First-principles data

We ran r2SCAN on SrHgAl [Imm2, orthorhombic] and found that its DOS(EF) (with SOC) is 0.39 per eV per atom.
We ran r²SCAN+rVV10 on Ag₃Te₂ [P4mm, tetragonal] and found that its DOS(EF) (with SOC) is 0.37 per eV per atom.
We ran r²SCAN+rVV10 on La4SnSbSe2 [P2/m] and found that its DOS(EF) (with SOC) is 0.31 per eV per atom.
We ran r2SCAN on Hf₆ZrIn [Amm2, orthorhombic] and found that its DOS(EF) (with SOC) is 0.82 per eV per atom.
When MnAmS3 [Pnma] is calculated with r2SCAN, the DOS(EF) (with SOC) is 0.68 per eV per atom.
We ran r2SCAN on Fe₄Ni₁₅Pt [P4/mmm, tetragonal] and found that its DOS(EF) (with SOC) is 0.72 per eV per atom and its cohesion energy calculated with SO coupling is 4.72 eV/atom.
When Ni3TeSe [P21/m] is calculated with r2SCAN, the DOS(EF) (with SOC) is 0.60 per eV per atom.
When Hf₄In₅Al [P4/m, tetragonal] is calculated with r2SCAN, the DOS(EF) (with SOC) is 0.48 per eV per atom.
When La10Si3Sb3 [P-62m] is calculated with r2SCAN, the DOS(EF) (with SOC) is 0.70 per eV per atom.
When BaPdAuBi2 [P21/m] is calculated with r²SCAN+rVV10, the DOS(EF) (with SOC) is 0.47 per eV per atom.
When PdPtAuZn [P4mm, tetragonal] is calculated with r2SCAN, the DOS(EF) (with SOC) is 0.32 per eV per atom.
When Nb6MoIr [Amm2] is calculated with r2SCAN, the DOS(EF) (with SOC) is 0.51 per eV per atom.
When Hf₂ZrNbN₄ [P2/m, monoclinic] is calculated with r2SCAN, the DOS(EF) (with SOC) is 0.35 per eV per atom and the cohesion energy calculated with SO coupling is 7.11 eV/atom.
When Ba₃Pt₂Zn₄ [C2/m, monoclinic] is calculated with r2SCAN, the DOS(EF) (with SOC) is 0.66 per eV per atom.
When Th(BH₄)₃ [Fm-3c, cubic] is calculated with r2SCAN, the DOS(EF) (with SOC) is 0.25 per eV per atom.
When ZrSiSb₂ [Pm, monoclinic] is calculated with r2SCAN, the DOS(EF) (with SOC) is 0.04 per eV per atom.
When AuBiSb [P213] is calculated with r²SCAN+rVV10, the DOS(EF) (with SOC) is 0.50 per eV per atom.
When Ti₆NbSb [Amm2, orthorhombic] is calculated with r2SCAN, the DOS(EF) (with SOC) is 0.80 per eV per atom.
When HfTi4Zn [P4/mmm] is calculated with r2SCAN, the DOS(EF) (with SOC) is 1.19 per eV per atom and the cohesion energy calculated with SO coupling is 4.38 eV/atom.
When SrIrO₃ [R-3c, rhombohedral] is calculated with r2SCAN, the DOS(EF) (with SOC) is 0.31 per eV per atom.
When RhPtCuIn [F-43m] is calculated with r2SCAN, the DOS(EF) (with SOC) is 0.25 per eV per atom.
We ran r2SCAN on Rh₂SiSb [Pmc2₁, orthorhombic] and found that its DOS(EF) (with SOC) is 0.15 per eV per atom.
When Ba₄Sn₂Bi₅ [P2/m, monoclinic] is calculated with r²SCAN+rVV10, the DOS(EF) (with SOC) is 0.40 per eV per atom.
When Fr₂MgZn₃F₁₂ [R-3m, rhombohedral] is calculated with r2SCAN, the DOS(EF) (with SOC) is 0.28 per eV per atom.
We ran r2SCAN on HfTi₃P₂ [I4mm, tetragonal] and found that its DOS(EF) (with SOC) is 0.47 per eV per atom and its cohesion energy calculated with SO coupling is 5.62 eV/atom.
We ran r2SCAN on Sc5Ir2 [C2/c] and found that its DOS(EF) (with SOC) is 0.84 per eV per atom and its cohesion energy calculated with SO coupling is 5.43 eV/atom.
When Ca2NiPt4Ge3 [P-4m2] is calculated with r2SCAN, the DOS(EF) (with SOC) is 0.61 per eV per atom.
We ran r2SCAN on La3IrGa [P-1] and found that its DOS(EF) (with SOC) is 0.73 per eV per atom.
When Ba₈IrPdPt₂ [Cmmm, orthorhombic] is calculated with r2SCAN, the DOS(EF) (with SOC) is 0.42 per eV per atom.
We ran r2SCAN on Y2Rh2Ir3B4 [Fmmm] and found that its DOS(EF) (with SOC) is 0.28 per eV per atom and its cohesion energy calculated with SO coupling is 6.48 eV/atom.
We ran r2SCAN on LaAu₉Ga₃ [C2/m, monoclinic] and found that its DOS(EF) (with SOC) is 0.31 per eV per atom.
We ran r2SCAN on NiPd3Sn6 [P21/c] and found that its DOS(EF) (with SOC) is 0.38 per eV per atom.